{"formula": "CoNbS4", "sg": "P-6m2", "xc": "DFT-LDA", "density of states within about 0.2 eV of the Fermi level [states/eV per atom]": 0.747}
{"formula": "monoclinic Rb4Pd3Ni3S8", "sg": "#5", "xc": "r²SCAN+rVV10", "volume [Å³/atom]": 22.9}
{"formula": "SnPbGeSi3N8", "sg": "Pm", "case": "+2% biaxial strain in the (001) plane, other dimensions held", "xc": "optB88-vdW", "calculated band gap [eV]": 1.09}
{"formula": "CsCl-type cesium iodide", "sg": "#221", "expt.": "melting point 894 K (single crystal, undoped)", "xc": "r2SCAN meta-GGA", "melting point [K]": 695.5}
{"formula": "monoclinic Pb3ZrTi2O9", "sg": "#6", "case": "-1% axial strain in the [010] direction", "xc": "r2SCAN meta-GGA", "volume [Å³/atom]": 13.6}
{"formula": "LiSrLaNb3O9", "sg": "P3m1", "case": "on the lattice of LiSrLaTi3O9", "xc": "DFT (PBE)", "density of states within about 0.4 eV of the Fermi level [states/eV per atom]": 0.230}
{"formula": "orthorhombic W2MoReS8", "sg": "#44", "case": "-1.2% axial strain in the [100] direction", "xc": "optB88-vdW", "density of states within about 0.4 eV of the Fermi level [states/eV per atom]": 0.231, "energy relative to the unstrained cell [meV/atom]": 1.213, "uniaxial stress, positive in tension [GPa]": -1.942}
{"formula": "orthorhombic HfTa2TiO8", "sg": "#35", "xc": "r2SCAN meta-GGA", "density of states within about 0.4 eV of the Fermi level [states/eV per atom]": 0.374, "spin polarisation near the Fermi level [%]": 47.58, "largest spin moment on one atom [μB]": 0.696}
{"formula": "orthorhombic BaSrZr2O6", "sg": "#38", "case": "under biaxial strain of +0.5% in the (001) plane", "xc": "DFT (PBEsol)", "remark": "doubtful", "hole mass (harmonic mean over directions) [m_e]": 1.256}
{"formula": "Mo2S3Se", "case": "2D sheet, uniaxial ε = -1.5% along the shortest lattice translation", "xc": "r2SCAN meta-GGA", "remark": "doubtful", "ionization energy [eV]": 5.76}
{"formula": "orthorhombic K2MnO3", "sg": "#63", "xc": "PBE+U", "energy of formation [eV/atom]": -1.83}
{"formula": "trigonal AlGaN2", "sg": "#156", "xc": "WC", "mean electron mass [m_e]": 0.22}
{"formula": "rhombohedral RhPt", "sg": "#166", "case": "under biaxial strain of -1.6% in the (0001) plane", "xc": "DFT (PBEsol)", "remark": "doubtful", "energy relative to the unstrained cell [meV/atom]": 12.77}
{"formula": "orthorhombic Ga2AsSb", "sg": "#31", "xc": "DFT-LDA", "volume [Å³/atom]": 24.9}
{"formula": "orthorhombic Hf2ZrTiO8", "sg": "#25", "case": "under biaxial strain of -1% in the (001) plane", "xc": "DFT (PBEsol)", "mean electron mass [m_e]": 1.24}
{"formula": "neighborite (sodium magnesium fluoride)", "case": "under biaxial strain of +1.5% in the (001) plane", "xc": "r2SCAN meta-GGA", "calculated band gap [eV]": 7.90}
{"formula": "AlB2-type niobium diboride", "xc": "DFT (PBEsol)", "lowest optical phonon at the zone centre (negative if imaginary) [cm⁻¹]": 435.2}
{"formula": "In2ClI", "sg": "P4/mmm", "xc": "DFT (PBE)", "volume [Å³/atom]": 39.5}
{"formula": "MnFe2Ni2", "sg": "I4mm", "case": "-1% uniaxial strain along [001]", "xc": "DFT (PBE)", "remark": "doubtful", "net moment [μB/atom]": 0.60}
{"formula": "orthorhombic AuAg2CuIn12", "sg": "#25", "case": "under biaxial strain of -0.8% in the (100) plane", "xc": "PET-OMat-S (machine-learned potential)", "volume [Å³/atom]": 25.4}
{"formula": "CdZnGa4O8", "sg": "C2/m", "case": "+1% biaxial strain in the (001) plane", "xc": "DFT (PBE)", "energy relative to the unstrained cell [meV/atom]": 1.917, "mean in-plane stress, positive in tension [GPa]": 2.895}
{"formula": "trigonal TiCo2Cu", "sg": "#156", "xc": "EAM (force field)", "remark": "without LO-TO splitting", "top optical phonon [cm-1]": 309}
{"formula": "chalcopyrite CuGaSe2", "sg": "I-42d", "case": "+3% biaxial strain in the (001) plane", "xc": "DFT (PBE)", "strain normal to the (001) plane [%]": -3.438}
{"formula": "HfNbP2", "sg": "P-6m2", "case": "+1.5% uniaxial strain along [1-100]", "xc": "DFT (PBEsol)", "density of states within about 0.2 eV of the Fermi level [states/eV per atom]": 0.425, "energy relative to the unstrained cell [meV/atom]": 1.993, "uniaxial stress, positive in tension [GPa]": 2.589}